Calculations on InGaO3 [R-3] (+1.6% biaxial strain in the (0001) plane, other dimensions held) with HSE06@PBE yield a computed smallest direct gap of 3.201 eV. Experimentally, unstrained InGaO3 (β-Ga2O3 type, C2/m) has a band gap of 3.3 eV (approximate).
Calculations on Ta3W4 [R3] with PET-MAD-S 1.6 (machine-learned potential) yield a bulk modulus of 193 GPa.
Calculations on MgAgAs-type LuAuSn (at 1 GPa) with PBE yield a lowest optical phonon at the zone centre (negative if imaginary) of 127.2 cm⁻¹.
With PBEsol, we obtain for Sn2CSe6 [C222] a volume of 32.8 Å³ per atom.
Calculations on GaSb with LDA yield a volume of 27.8 Å³ per atom.
With PET-OMat-S (machine-learned potential), we obtain for LaAuCoGe2 [I-4m2] a formation energy of -0.52 eV per atom.
Calculations on ZnSiN2 [P3m1] (+1% uniaxial strain along [0001]) with PBEsol yield an energy relative to the unstrained cell of 1.128 meV/atom and a uniaxial stress, positive in tension of 3.598 GPa.
Calculations on Zr2V2GeSi [P4mm] with optB88-vdW yield a density of states within about 0.2 eV of the Fermi level of 0.491 states/eV per atom.
Calculations on InBi [P4/nmm] (+2.4% uniaxial strain along [001], other dimensions held) with PBEsol+SOC (remark: doubtful) yield a mean Fermi velocity of 4.778 10⁵ m/s.
With PBEsol, we obtain for ScNbCS [R3m] a formation energy of -1.15 eV per atom.
With CHGNet 0.3.0 (machine-learned potential), we obtain for ZnO (+2.4% uniaxial strain along [0001]) a lowest optical phonon at the zone centre (negative if imaginary) of 87.72 cm⁻¹.
Calculations on Li4Ag2V3F18 [C2/m] with PBE+U yield a lattice constant a of 16.68 Å, a lattice constant b of 9.576 Å, a lattice constant c of 4.955 Å and a β of the conventional cell of 100.8 °.
Calculations on V4CN3 [Pm-3m] with TPSS yield a Poisson's ratio (Hill average) of 0.273, a longitudinal speed of sound in a polycrystal of 9.575 km/s, a transverse speed of sound in a polycrystal of 5.349 km/s and an elastic Debye temperature of 860.2 K.
Calculations on Hf2SnSiO8 [I-4m2] with PBE yield a bulk modulus of 197 GPa.
With LAK, we obtain for Ga2CO [P3m1] (remark: doubtful: it includes the strain energy of another functional's geometry) a formation energy of -0.63 eV per atom.
Calculations on Sr2ZrHfO6 [P4mm] with PBEsol yield an energy relative to the Amm2 structure of -0.31 meV/atom.
Calculations on a sheet of HfZrSiGeTe8 (+1% uniaxial strain along a shortest lattice vector) with optB88-vdW yield a hole mass (harmonic mean over directions) of 0.229 m_e.
With PBE, we obtain for GaAl3PAs3 [Cm] a shortest distance from P to its first shell of neighbours of 2.393 Å and a longest distance from P to its first shell of neighbours of 2.416 Å.
Calculations on CdI2-type MgI2 (-0.8% biaxial strain in the (0001) plane) with r2SCAN+D3(BJ) yield a strain normal to the (0001) plane of 0.442 %.
With PET-OMat-S (machine-learned potential), we obtain for BaScIr6Si4 [P6/mmm] (at 12 GPa) a volume of 16.0 Å³ per atom.
With CHGNet 0.3.0 (machine-learned potential), we obtain for calcite-type CdCO3 (+4.5% biaxial strain in the (0001) plane) an energy relative to the unstrained cell of 15.04 meV/atom and a mean in-plane stress, positive in tension of 4.644 GPa.
With SCAN, we obtain for TaNb2CN2 [Immm] a computed band gap of 0.00 eV.
With PBEsol, we obtain for Ge2Sc2Te5 [P-3m1] (on the lattice of Ge2Au2Te5) a computed band gap of 0.00 eV.
Calculations on Y2TaSbO8 [Cm] with MACE-MPA-0 (machine-learned potential) yield a volume of 13.5 Å³ per atom.
Calculations on MnFeIr3Ni3 [P-4m2] with PET-OMat-S (machine-learned potential) yield a lowest optical phonon at the zone centre (negative if imaginary) of 99.82 cm⁻¹.
With SevenNet-l3i5 (machine-learned potential), we obtain for Rb8GaNbO8 [C2/m] a lowest optical phonon at the zone centre (negative if imaginary) of -195.8 cm⁻¹.
Calculations on MgCd2Zn3O6 [Cm] (+3.6% biaxial strain in the (100) plane) with r2SCAN yield a longest distance from Cd to its first shell of neighbours of 2.237 Å and a strain normal to the (100) plane of -4.417 %.
Calculations on a sheet of Nb2S3Se (on the lattice of Mo2S3Se) with r2SCAN yield a density of states within about 0.2 eV of the Fermi level of 0.792 states/eV per atom.
Calculations on Sc3InN4 [C2/m] (+1.5% uniaxial strain along [001], other dimensions held) with PET-OMat-S (machine-learned potential) yield an energy relative to the unstrained cell of 2.916 meV/atom and a uniaxial stress, positive in tension of 5.249 GPa.
Calculations on BaSrHfTiO6 [Pmmm] (+2% biaxial strain in the (100) plane) with PBEsol yield a volume of 13.5 Å³ per atom.
Calculations on olivine-type LiFeAsO4 with HSE06 yield a largest spin moment on one atom of 3.691 μB.
With GFN1-xTB (tight binding), we obtain for Ga3AlIn2N6 [P31m] (+3% uniaxial strain along [1-100]) an energy relative to the unstrained cell of 4.534 meV/atom and a uniaxial stress, positive in tension of 3.415 GPa.